Calculated properties

Compound, Space group, Functional, Cell volume per atom [Å³/atom]
hexagonal CrIr₃Mn₃V, #187, DFT (PBEsol), 12.3